{"formula": "interstitial N at the Σ7 (321)[-111] symmetric tilt grain boundary in CsCl-type NiAl", "case": "1 solute atom per 0.92 nm²", "xc": "RPBE", "remark": "not checked against measurements", "segregation energy from an interstitial site in bulk NiAl (negative if bound) (most stable site) [eV]": -1.02}